Calculated properties

With r2SCAN, we obtain for a-HfO2-SiO2-Al2O3-ZrO2 (28.6 mol% SiO2, 5.8 mol% Al2O3 and 5.3 mol% ZrO2, balance HfO2) (remark: a learned potential made the glass) a zero-frequency dielectric constant of 11.774.